{"compound": "2H-molybdenum ditelluride", "space_group": "P63/mmc, no. 194", "system": "aluminum substitutional on molybdenum (Al_Mo)", "method": "r2SCAN+rVV10", "aluminum Bader net charge at a total defect charge of -1 [e]": 1.99, "aluminum Bader net charge at a total defect charge of -2 [e]": 2.00}
{"compound": "amorphous mixed oxide of indium, gallium and zinc in the atomic proportions 1:1:2", "system": "In atom (neighbours O at 2.12, 2.15, 2.17, 2.22, 2.39 and 2.54 Å; nearest metal Zn at 2.87 Å; 4.62 Å from the defect) at an O vacancy (charge +1; the missing O was bonded to 1 In and 2 Zn; nearest metals Zn at 2.0 Å, Zn at 2.3 Å, In at 2.3 Å, Ga at 3.3 Å and Ga at 3.5 Å)", "method": "HSE06 on r2SCAN geometries", "remark": "not checked against measurements; a learned potential made the glass; it may ionize in a larger cell; this method's Ga and In couplings were 30 to 70% too small in two measured radicals; the isotropic part lacks core polarization; this form is never the stable one in HSE06", "A_iso(¹¹⁵In) [MHz]": 189, "smallest-magnitude eigenvalue of the In-115 hyperfine matrix [MHz]": 187, "¹¹⁵In A-tensor principal value (middle by absolute value) [MHz]": 188, "principal value of A(¹¹⁵In) with the largest magnitude [MHz]": 192}
{"compound": "gas-phase reaction Zn(iPr)Cl → ZnHCl + propene", "method": "r2SCAN-D4//PBE0-D3(BJ)", "remark": "not checked against measurements", "ΔrH(298 K) [kJ mol⁻¹]": 91.0}
{"compound": "hydroxylated monoclinic HfO2(-111), with 2.3 terminal OH and 2.3 bridging OH per nm²", "system": "Al atom (bonded to 3 C, and to 2 O of the surface) of intact adsorbed AlMe3, coverage 0.76 per nm²", "method": "PBEsol ΔSCF on r2SCAN+rVV10 geometries", "remark": "its lab check passed, but had no case like this; its calibration, in a metal, may not carry over", "Al 2p3/2 core-electron binding energy (CEBE) from the adsorbate-free substrate's vacuum level on a scale anchored to one measured line [eV]": 78.09}
{"compound": "polar Pca2₁ phase of ZrO2 with 6.25 cat.% Sb and compensating vacancies on 1.56% of O sites", "system": "stress-free, one quasi-random Zr30Sb2O63 cell", "method": "r2SCAN+rVV10", "calculated density [g/cm³]": 6.045, "effective polar phonon frequency [1/cm]": 299}
{"compound": "the reaction Pt(CH3)2(CO)2* + H* → Pt(CH3)(CO)2* + CH4* on Si-terminated PtSi(011) (axes b < a < c)", "method": "RPBE//rev-vdW-DF2", "activation barrier from reactants adsorbed at infinite separation [eV]": 1.26}
{"compound": "the gas-phase ion-pair formation e⁻ + ZrCpH3 → ZrCpH2⁺ + H⁻ + e⁻", "method": "B2GP-PLYP-D3(BJ)//ωB97X-D3(BJ)", "remark": "not checked against measurements", "thermochemical threshold at 0 K [eV]": 8.80}
{"compound": "PtAl", "space_group": "P213, no. 198", "system": "aluminum interstitial (Al_i)", "method": "r2SCAN + dilute-defect thermodynamics", "remark": "not checked against measurements; a host atom left its site as it relaxed; may not be converged with the cell's size", "E_f,eff (low T, stoichiometric composition) [eV]": 4.80}
{"compound": "gas-phase reaction [AlBr3]2 → 2 AlBr3", "method": "a collision-limit estimate on PBE0-D3(BJ)", "remark": "not checked against measurements", "log10 of an upper bound on the high-pressure rate constant in s⁻¹ at 200 °C": 5.0, "log10 of an upper bound on the high-pressure rate constant in s⁻¹ at 300 °C": 7.5, "log10 of an upper bound on the high-pressure rate constant in s⁻¹ at 400 °C": 9.2}
{"compound": "nickel", "space_group": "Fm-3m, no. 225", "system": "in tension along [110], other stresses relaxed", "method": "PBEsol", "small-strain Young's modulus [GPa]": 297}
{"compound": "amorphous mixed oxide of indium, gallium and zinc in the atomic proportions 4:2:3", "system": "In atom (bonded to 5 O; 1.92 Å from the defect) at an O vacancy (charge 0; the missing O was bonded to 2 In and 1 Ga; nearest metals Ga at 1.6 Å, In at 1.8 Å, In at 1.9 Å, In at 3.1 Å and Ga at 3.3 Å)", "method": "HSE06 on r2SCAN geometries", "remark": "such values missed their lab check, which had only other elements; a learned potential made the glass", "C_Q (e²qQ/h) of ¹¹⁵In [MHz]": -138}
{"compound": "free pair of neutral helium and nitrogen atoms", "system": "lowest electronic state found, head-on collision, by centre-of-mass energy", "method": "scalar-relativistic MP2", "remark": "not checked against measurements", "classical turning point at 1000 eV [Å]": 0.1141, "classical turning point at 3000 eV [Å]": 0.0506}